{"formula": "AgCl6Sn2Tl", "sg": "P1, #1", "xc": "HSE06", "calculated least direct gap [eV]": 3.45, "calculated band gap with spin-orbit coupling [eV]": 3.29, "calculated least direct gap with spin-orbit coupling [eV]": 3.33}
{"formula": "Ca6Se8Zr", "sg": "Fm-3m, #225", "xc": "HSE06", "calculated least direct gap [eV]": 2.50, "calculated band gap with spin-orbit coupling [eV]": 2.34, "calculated least direct gap with spin-orbit coupling [eV]": 2.34}
{"formula": "AuBr8Fe2", "sg": "C2/m, #12", "xc": "HSE06", "calculated least direct gap [eV]": 1.14, "calculated band gap with spin-orbit coupling [eV]": 1.09}
{"formula": "AgBr4Cr", "sg": "P2/m, #10", "xc": "HSE06", "calculated least direct gap [eV]": 1.96}
{"formula": "H3La2O9P3", "sg": "Pnma, #62", "xc": "HSE06", "calculated least direct gap [eV]": 7.30, "calculated band gap with spin-orbit coupling [eV]": 7.24}
{"formula": "PrSF", "sg": "P4/nmm", "xc": "HSE06", "remark": "4f levels left out", "calculated least direct gap [eV]": 2.17, "experimental value": "optical gap = 2.6 eV (tetragonal, PbFCl type, diffuse reflectance)"}
{"formula": "Ga2S4Zn", "sg": "R-3m, #166", "xc": "HSE06", "calculated least direct gap [eV]": 2.30, "calculated band gap with spin-orbit coupling [eV]": 2.15}
{"formula": "B2F10HNd", "sg": "P21/m, #11", "xc": "HSE06", "remark": "4f levels left out", "calculated least direct gap [eV]": 10.07}